compound & system & theory & remark & E$_B$(Hf 4f7/2) − E$_B$(substrate Hf 4f7/2) [eV] \\
\hline
hydroxylated monoclinic HfO$_2$(-111) surface (2.3 terminal OH/nm², 2.3 bridging OH/nm²) & surface Hf atom (bonded to 6 O, and to O of the adsorbate; 1.8 Å below the adsorbate-free surface's top heavy atom) beside the adsorbed product of the step O-Ta(NtBu)(NEt2)2* + H2O → O-Ta(NtBu)(NEt2)(OH)* + HNEt2 (earlier: Ta(NtBu)(NEt2)3 binds at O-H and loses NEt2 as HNEt2), adsorbed at an areal density of 0.76/nm² & PBEsol ΔSCF on r2SCAN+rVV10 geometries & its lab check passed, but had no case like this; the product may have lower forms; less sure for a transition metal in a compound & 0.07 \\